Computed values

With HSE06 ΔSCF on r2SCAN geometries, we obtain for Ge on Al's site next to a vacancy of N in wurtzite AlN (space group P63mc) (charge 0, atom: N with 3 Al at 1.88 to 1.89 Å and 1 Ge at 1.97 Å, 2.0 Å from the defect) (remark: such values missed their lab check) a N 1s core-level shift relative to the perfect crystal of -0.11 eV. With HSE06 ΔSCF, we obtain for an N atom (bonded to 1 Si at 1.90 Å and 3 Ga at 1.97 to 2.12 Å; 5.1 Å from the defect's centre; 0.6 Å into the Al0.25Ga0.75N from the interface at the N face (000-1) of Al0.25Ga0.75N) at an N vacancy (charge +1; 1.4 Å into the amorphous Si3N4 from the interface at the N face (000-1) of Al0.25Ga0.75N) in a stack of Si3N4/Al0.25Ga0.75N structure with polar interfaces (remark: atoms' shifts narrowly missed their lab check; one small model of the interface; atoms move off their sites) a N 1s binding energy shift with respect to the same atom without the defect of 1.76 eV.